We ran DFT-PBEsol on the (10$\bar{1}$0) MoN surface (space group P6$_{3}$/mmc) (slab thickness = 9.8 Å) and found that its E$_{vac}$ − E$_{F}$ is 4.83 eV. Experimentally, MoN (phase not stated) has a work function of 5.33 eV (capacitor top electrode material).
When the (010) surface of TiNbGe4 (space group Amm2) (9.3 Å film) is calculated with DFT-PBE, the E$_{surf}$ is 1.28 J/m².
We ran WC on ordered Hf$_{0.5}$Zr$_{0.5}$Se$_{2}$ (space group C2/m) (remark: doubtful: it includes the strain energy of another functional's geometry) and found that its enthalpy of formation is -1.34 eV/atom.
When Bi$_{2}$O$_{2}$Te (space group I4/mmm) is calculated with DFT-PBEsol, the atomic volume is 19.9 Å^3/atom.
We ran RPBE on a neutral Al vacancy in TiRhCoAl (space group P4mm) (32-atom cell) and found that its DOS within ~0.4 eV of E$_{F}$ is 0.552 states/eV per atom.
We ran PET-OMAD-S (machine-learned potential) on ordered YSc$_{0.5}$Al$_{0.5}$N$_{2}$ (space group R3m) and found that its single-crystal elastic constant C44 is 118.4 GPa.
We ran DFT-r2SCAN on neutral Nb on the Si site (NbSi) in NbSi$_{2}$ (space group P3$_{2}$12) (Nb-rich environment, 27 atoms per supercell) and found that its formation energy is 1.23 eV.
When Fe$_{2}$CoNi$_{2}$ (space group Imm2) is calculated with DFT-PBEsol, the net magnetization is 1.65 μB/atom.